Computed values

monoclinic Ca11Al14O32 (C2) was studied in r2SCAN, where its volume equals 15.1 A^3/atom.
Within r2SCAN+rVV10, rhombohedral CsSiCl2F3(01-18) surface (R3) is found to have a surface energy γ of 0.14 J m-2.
The (111) surface of Rh2HfSn (I4/mmm) was studied in r2SCAN, where its WF equals 4.18 eV.
tetragonal In2AlSb3 (I-4m2) was studied in r2SCAN+rVV10, where its bulk modulus equals 50 GPa.
BaMg2Bi2 (P-3m1) was studied in r2SCAN+rVV10, where its bulk modulus equals 37 GPa.
tetragonal Ta2Se (P4/nmm) was studied in r2SCAN, where its elastic shear modulus equals 36 GPa and its elastic modulus (E) equals 91 GPa.
Within r2SCAN, orthorhombic Ta3VP4(001) surface (Pmm2) is found to have a surface energy γ of 2.10 J m-2.
rhombohedral LiThO2 (R-3m) was studied in r2SCAN (remark: the magnetic order is undecided), where its magnetization M equals 0.00 μB per atom.
Within r2SCAN, rhombohedral Al3V3O8 (R-3m) is found to have a volume of 9.7 A^3/atom.
Within r2SCAN, hexagonal KAgSe (P63/mmc) is found to have a magnetization M of 0.00 μB per atom.
Within r2SCAN, monoclinic Ti2FeSi2 (C2/m) is found to have a magnetization M of 0.00 μB per atom.
monoclinic TaO(AsO4) (P21/c) was studied in r2SCAN, where its volume equals 15.4 A^3/atom.